Q: What does r2SCAN on r2SCAN+rVV10 geometries give for a Zr atom (in C9H17N2Zr; bonded to 2 N and 5 C, and to 2 O of the surface) of the adsorbed product of the step ZrCp(NMe2)3 → Zr(C5H5)(NMe2)2* + NMe2* on bare wurtzite ZnO(10-10) (coverage 0.75 per nm²) (remark: the product may have lower forms)?
A: The Q_Bader of Zr (ground state) is 2.39 e, the q_Bader(Zr) with the core hole (hole charge included) is 2.28 e and the Bader electrons gained by the adsorbate upon core-hole creation (overestimates the charge transfer) is 0.46.

Task: estimate the DFT (r2SCAN) result for the C-N pair (C_O–N_O) in monoclinic zirconium oxide (defect charge +3, O site with CN = 3, host d(O–Zr) = 2.05–2.16 Å).
Answer: Bader charge on a single Zr atom at 3.0 Å from the defect centre 2.65 e, Bader charge on a single Zr atom at 3.1 Å from the defect centre 2.65 e, average net Bader charge of 2 oxygen atoms at a distance of 3.2 Å from the defect centre -1.29 e, Bader charge on a single O atom at 3.5 Å from the defect centre -1.35 e, Bader charge on a single Zr atom at 3.5 Å from the defect centre 2.65 e and Bader charge on a single O atom at 3.6 Å from the defect centre -1.30 e

Task: estimate the DFT (r2SCAN) result for Zr diffusing by the vacancy mechanism in cubic RhAl (rhodium aluminide) [Pm-3m] (substitutional on the Al site, paired with V_Al).
Answer: Bader atomic charge of zirconium in the transition-state configuration 1.70 e, magnetic moment of Zr at the transition state 0 μB, defect relaxation volume in the saddle-point configuration 7.9 Å³ and minimum Zr-Rh distance at the transition state 2.43 Å